| Crystal | Case | Functional | Remark | Result |
|---|---|---|---|---|
| the reaction CH3C(O)CHC(CH2)O* → CH2C(O)CHC(CH2)O* + H* on Ni/Si-terminated NiSi(010) (axes b < a < c) | - | harmonic transition-state theory on rev-vdW-DF2 | this method missed its lab check on barriers | lg(k_fwd/s⁻¹) at 200 °C 4.6; lg(k_fwd/s⁻¹) at 300 °C 6.0; lg(k_fwd/s⁻¹) at 400 °C 7.0; 300 °C reverse rate constant per site at unit coverages, log10(k/s⁻¹) 5.7 |
| reaction tmeda* → CH3N(CH2)CH2CH2N(CH3)CH3* + H* on Co/Si-terminated CoSi(100) | tmeda: tetramethylethylenediamine | harmonic transition-state theory on optB88-vdW//rev-vdW-DF2 | the same calculation in rev-vdW-DF2 missed its lab check on barriers | lg(k_fwd/s⁻¹) at 200 °C 4.7; lg(k_fwd/s⁻¹) at 300 °C 6.2; lg(k_fwd/s⁻¹) at 400 °C 7.2; 300 °C reverse rate constant per site at unit coverages, log10(k/s⁻¹) 8.2; log10 of the reaction probability per gas-surface collision at 300 °C 0.0 |
| the reaction CHNH* → CNH* + H* on Ru(10-15) | - | harmonic transition-state theory on rev-vdW-DF2 | this method missed its lab check on barriers | lg(k_fwd/s⁻¹) at 200 °C 12.7; lg(k_fwd/s⁻¹) at 300 °C 12.8; lg(k_fwd/s⁻¹) at 400 °C 12.9; 300 °C reverse rate constant per site at unit coverages, log10(k/s⁻¹) 6.6 |
| HCO* dissociation into CH* and O* on the Si-terminated C49-TiSi₂(021) surface (a < c < b) | - | harmonic transition-state theory on r2SCAN+rVV10//rev-vdW-DF2 | the same calculation in rev-vdW-DF2 missed its lab check on barriers | lg(k_fwd/s⁻¹) at 200 °C 9.4; lg(k_fwd/s⁻¹) at 300 °C 10.0; lg(k_fwd/s⁻¹) at 400 °C 10.4; 300 °C reverse rate constant per site at unit coverages, log10(k/s⁻¹) -8.2 |
| the reaction Mo((CH3)3CN)2(N(CH3)2)2* → Mo((CH3)3CN)2(N(CH3)2)* + N(CH3)2* on Mo(110) precovered with 9.1 H per nm² | 1.75 nm² cell | harmonic transition-state theory on RPBE//rev-vdW-DF2 | may be too fast, as any rise to the separated fragments isn't counted; the reactant is unbound in this method, so this means little | lg(k_fwd/s⁻¹) at 200 °C 6.5; lg(k_fwd/s⁻¹) at 300 °C 7.7; lg(k_fwd/s⁻¹) at 400 °C 8.5 |
| loss of one H atom from adsorbed HN(CH₃)₂ to the Al/Sc-terminated Al₃Sc(111) surface, leaving N(CH₃)₂* and H* | - | harmonic transition-state theory on rev-vdW-DF2 | this method missed its lab check on barriers | lg(k_fwd/s⁻¹) at 200 °C 4.3; lg(k_fwd/s⁻¹) at 300 °C 6.0; lg(k_fwd/s⁻¹) at 400 °C 7.1; 300 °C reverse rate constant per site at unit coverages, log10(k/s⁻¹) 4.3; log10 of the reaction probability per gas-surface collision at 300 °C -1.3 |
| decomposition of surface-bound SiI₂ to SiI* and I* on Ru/Si-terminated CsCl-type RuSi (110) | - | harmonic transition-state theory on RPBE//rev-vdW-DF2 | - | lg(k_fwd/s⁻¹) at 200 °C 13.0; lg(k_fwd/s⁻¹) at 300 °C 13.1; lg(k_fwd/s⁻¹) at 400 °C 13.1; 300 °C reverse rate constant per site at unit coverages, log10(k/s⁻¹) 7.4; log10 of the reaction probability per gas-surface collision at 300 °C 0.0 |
| surface reaction CCHCHCHCCHCH₂CO* + O* ⟶ CCHCHCHCCCH₂CO* + OH* on the Rh(211) slab | - | harmonic transition-state theory on optB88-vdW//rev-vdW-DF2 | the same calculation in rev-vdW-DF2 missed its lab check on barriers | log10 of the forward rate constant in site⁻¹ s⁻¹ at 200 °C and unit coverages -1.1; log10 of the forward rate constant in site⁻¹ s⁻¹ at 300 °C and unit coverages 1.5; log10 of the forward rate constant in site⁻¹ s⁻¹ at 400 °C and unit coverages 3.4; 300 °C reverse rate constant per site at unit coverages, log10(k/s⁻¹) -0.5 |
| the reaction Al(iPr-amd)I2* → Al(iPr-amd)I* + I* on Al-terminated θ-CuAl2(001) | iPr-amd: N,N'-diisopropylacetamidinate | harmonic transition-state theory on rev-vdW-DF2 | this method missed its lab check on barriers | lg(k_fwd/s⁻¹) at 200 °C 11.4; lg(k_fwd/s⁻¹) at 300 °C 11.6; lg(k_fwd/s⁻¹) at 400 °C 11.7; 300 °C reverse rate constant per site at unit coverages, log10(k/s⁻¹) 8.1; log10 of the reaction probability per gas-surface collision at 300 °C 0.0 |
| the reaction SiCl3I* → SiCl3* + I* on Ni-terminated δ-Ni2Si(100) (axes b < a < c) | - | harmonic transition-state theory on RPBE//rev-vdW-DF2 | - | lg(k_fwd/s⁻¹) at 200 °C 7.5; lg(k_fwd/s⁻¹) at 300 °C 8.5; lg(k_fwd/s⁻¹) at 400 °C 9.2; 300 °C reverse rate constant per site at unit coverages, log10(k/s⁻¹) -4.8; log10 of the reaction probability per gas-surface collision at 300 °C -7.2 |
| Ta(NH₂)F(ads) → TaF(ads) + NH₂(ads) on ε-TaN(101̄1) (N termination) | - | harmonic transition-state theory on rev-vdW-DF2 | this method missed its lab check on barriers | lg(k_fwd/s⁻¹) at 200 °C 5.8; lg(k_fwd/s⁻¹) at 300 °C 7.1; lg(k_fwd/s⁻¹) at 400 °C 7.9; 300 °C reverse rate constant per site at unit coverages, log10(k/s⁻¹) 6.5 |
| the reaction CH2N* → HCN* + H* on Si-terminated tetragonal MoSi2(112) | - | harmonic transition-state theory on RPBE//rev-vdW-DF2 | the barrier may be too low, as DFT didn't follow the whole path | lg(k_fwd/s⁻¹) at 200 °C -0.1; lg(k_fwd/s⁻¹) at 300 °C 2.3; lg(k_fwd/s⁻¹) at 400 °C 3.9 |
| surface reaction CH₃CH(C)NCHC* + O* ⟶ CH₃C(C)NCHC* + OH* on the Ni(111) slab | - | harmonic transition-state theory on RPBE//rev-vdW-DF2 | - | log10 of the forward rate constant in site⁻¹ s⁻¹ at 200 °C and unit coverages 3.9; log10 of the forward rate constant in site⁻¹ s⁻¹ at 300 °C and unit coverages 5.5; log10 of the forward rate constant in site⁻¹ s⁻¹ at 400 °C and unit coverages 6.7; 300 °C reverse rate constant per site at unit coverages, log10(k/s⁻¹) 1.7 |
| the reaction CNH* → CN* + H* on Co/Si-terminated CoSi2(110) | - | harmonic transition-state theory on r2SCAN+rVV10//rev-vdW-DF2 | the same calculation in rev-vdW-DF2 missed its lab check on barriers | lg(k_fwd/s⁻¹) at 200 °C 7.0; lg(k_fwd/s⁻¹) at 300 °C 7.9; lg(k_fwd/s⁻¹) at 400 °C 8.6; 300 °C reverse rate constant per site at unit coverages, log10(k/s⁻¹) 6.9 |
| reaction Al(CH3CH(CH2)CH3)3* + TiCpCl3* → Al(CH3CH(CH2)CH3)3Cl* + TiCpCl2* on Al-terminated Al3Ti(110) | - | harmonic transition-state theory on optB88-vdW//rev-vdW-DF2 | the same calculation in rev-vdW-DF2 missed its lab check on barriers; only an estimate, as no saddle converged | log10 of the forward rate constant in site⁻¹ s⁻¹ at 200 °C and unit coverages 7.8; log10 of the forward rate constant in site⁻¹ s⁻¹ at 300 °C and unit coverages 8.4; log10 of the forward rate constant in site⁻¹ s⁻¹ at 400 °C and unit coverages 8.9; 300 °C reverse rate constant per site at unit coverages, log10(k/s⁻¹) 0.4 |
| the reaction MoCl* → Mo* + Cl* on Mo/N-terminated β-Mo2N(001) | - | harmonic transition-state theory on RPBE//rev-vdW-DF2 | - | lg(k_fwd/s⁻¹) at 200 °C 3.6; lg(k_fwd/s⁻¹) at 300 °C 5.1; lg(k_fwd/s⁻¹) at 400 °C 6.2; 300 °C reverse rate constant per site at unit coverages, log10(k/s⁻¹) 11.7 |
| the reaction Al(C2H5)3* + IrF6* → Al(C2H5)3F* + IrF5* on Al/Ir-terminated IrAl(110) | - | harmonic transition-state theory on RPBE//rev-vdW-DF2 | a bond is so stretched that an adsorbate may be little more than its pieces; the surface itself rearranges; the barrier may be far too high, as the path may not begin at the reactant's lowest pose; only an estimate, as no saddle converged | log10 of the forward rate constant in site⁻¹ s⁻¹ at 200 °C and unit coverages 4.9; log10 of the forward rate constant in site⁻¹ s⁻¹ at 300 °C and unit coverages 6.1; log10 of the forward rate constant in site⁻¹ s⁻¹ at 400 °C and unit coverages 6.9 |
| surface reaction CH₂CCH₂_ads → CH₂CCH_ads + H_ads on single-crystal Cu(111) | - | harmonic transition-state theory on rev-vdW-DF2 | this method missed its lab check on barriers | lg(k_fwd/s⁻¹) at 200 °C 3.4; lg(k_fwd/s⁻¹) at 300 °C 5.1; lg(k_fwd/s⁻¹) at 400 °C 6.4; 300 °C reverse rate constant per site at unit coverages, log10(k/s⁻¹) 5.0; log10 of the reaction probability per gas-surface collision at 300 °C -6.6 |
| SiH₃(ads) → SiH₂(ads) + H(ads) on Si-terminated tetragonal WSi₂(112) | - | harmonic transition-state theory on rev-vdW-DF2 | this method missed its lab check on barriers; no saddle, as the path falls straight to the products | lg(k_fwd/s⁻¹) at 200 °C 9.0; lg(k_fwd/s⁻¹) at 300 °C 9.4; lg(k_fwd/s⁻¹) at 400 °C 9.7; 300 °C reverse rate constant per site at unit coverages, log10(k/s⁻¹) 6.6 |
| the reaction Si(CH3)(OC(CH3)(CHC(CH3)(O)))* → acac* + SiCH3* on Ir(111) | acac: acetylacetonate | harmonic transition-state theory on RPBE//rev-vdW-DF2 | - | lg(k_fwd/s⁻¹) at 200 °C 6.8; lg(k_fwd/s⁻¹) at 300 °C 7.9; lg(k_fwd/s⁻¹) at 400 °C 8.6; 300 °C reverse rate constant per site at unit coverages, log10(k/s⁻¹) 7.9 |
| CH₃I* ⟶ CH₃* + I* at the Al-terminated (110) facet of γ-phase TiAl | - | harmonic transition-state theory on rev-vdW-DF2 | this method missed its lab check on barriers | lg(k_fwd/s⁻¹) at 200 °C 6.3; lg(k_fwd/s⁻¹) at 300 °C 7.4; lg(k_fwd/s⁻¹) at 400 °C 8.2; 300 °C reverse rate constant per site at unit coverages, log10(k/s⁻¹) -2.7; log10 of the reaction probability per gas-surface collision at 300 °C -4.1 |
| SiI₃CH₃* → SiI₂CH₃* + I* on the Si-terminated Mo₃Si(110) surface | - | harmonic transition-state theory on rev-vdW-DF2 | this method missed its lab check on barriers | lg(k_fwd/s⁻¹) at 200 °C 10.3; lg(k_fwd/s⁻¹) at 300 °C 10.7; lg(k_fwd/s⁻¹) at 400 °C 10.9; 300 °C reverse rate constant per site at unit coverages, log10(k/s⁻¹) 5.3; log10 of the reaction probability per gas-surface collision at 300 °C 0.0 |
| reaction AlH(Me-amd)* → Al(Me-amd)* + H* on Al-terminated RuAl(100) | Me-amd: N,N'-dimethylacetamidinate | harmonic transition-state theory on r2SCAN+rVV10//rev-vdW-DF2 | the same calculation in rev-vdW-DF2 missed its lab check on barriers | lg(k_fwd/s⁻¹) at 200 °C 2.8; lg(k_fwd/s⁻¹) at 300 °C 4.6; lg(k_fwd/s⁻¹) at 400 °C 5.9; 300 °C reverse rate constant per site at unit coverages, log10(k/s⁻¹) 12.0 |
| dissociation of Co(acac)2* into Co(acac)* and acac* on the Co(0001) surface | acac: acetylacetonate | harmonic transition-state theory on optB88-vdW//rev-vdW-DF2 | the same calculation in rev-vdW-DF2 missed its lab check on barriers; it probably has a faster way to split; only an estimate, as no saddle converged | lg(k_fwd/s⁻¹) at 200 °C -1.8; lg(k_fwd/s⁻¹) at 300 °C 0.7; lg(k_fwd/s⁻¹) at 400 °C 2.4; 300 °C reverse rate constant per site at unit coverages, log10(k/s⁻¹) 1.9; log10 of the reaction probability per gas-surface collision at 300 °C 0.0 |